Calculated properties

Ir4CoAl5 [P4/mmm], -1.2% biaxial strain in the (001) plane | DFT (PBEsol) | density of states within about 0.2 eV of the Fermi level: 0.315 states/eV per atom | energy relative to the unstrained cell: 5.013 meV/atom | mean in-plane stress, positive in tension: -4.298 GPa | spin polarisation near the Fermi level: 10.32 %
Zr3Nb3Ir2 [Pmm2] | DFT (PBEsol) | density of states within about 0.2 eV of the Fermi level: 0.823 states/eV per atom | shear modulus (Hill average): 67.23 GPa | Young's modulus (Hill average): 180.7 GPa | Poisson's ratio (Hill average): 0.344 | longitudinal speed of sound in a polycrystal: 5.084 km/s | transverse speed of sound in a polycrystal: 2.482 km/s
Ti2Co [I4/mcm] | SCAN | density of states within about 0.2 eV of the Fermi level: 1.161 states/eV per atom
ordered Zr0.8Ti0.2Mg [P4/mmm], +1% biaxial strain in the (001) plane | r2SCAN+rVV10 | density of states within about 0.2 eV of the Fermi level: 0.612 states/eV per atom
Ta2Cd [I4/mmm] | hybrid DFT (HSE06) | density of states within about 0.2 eV of the Fermi level: 0.776 states/eV per atom | mean Fermi velocity: 4.299 10⁵ m/s
LaPtGaSi [Cmcm] | BEEF-vdW | density of states within about 0.2 eV of the Fermi level: 0.477 states/eV per atom
Pt5Cu3 [Cmmm] | WC | density of states within about 0.2 eV of the Fermi level: 0.855 states/eV per atom
Zr3Ir2PdGaAl2 [Amm2] | DFT-LDA | density of states within about 0.2 eV of the Fermi level: 0.440 states/eV per atom
Sr2Ni6Sn [C2/m], +1% uniaxial strain along [100] | DFT (r2SCAN) | density of states within about 0.2 eV of the Fermi level: 0.861 states/eV per atom | energy relative to the unstrained cell: 0.297 meV/atom | uniaxial stress, positive in tension: 0.349 GPa
ordered MnAl1.5Ga1.5 [C222], +2.4% biaxial strain in the (001) plane | DFT (PBEsol) | density of states within about 0.2 eV of the Fermi level: 0.357 states/eV per atom | spin polarisation near the Fermi level: 59.98 % | largest spin moment on one atom: 2.088 μB | mean in-plane stress, positive in tension: 5.029 GPa
ordered PbZn0.5Hg0.5Te2 [P2/m] | DFT (r2SCAN) | density of states within about 0.2 eV of the Fermi level: 0.227 states/eV per atom
Cu3AgIn5 [I-4m2], +3% shear strain between [001] and [100] | BLYP | density of states within about 0.2 eV of the Fermi level: 0.329 states/eV per atom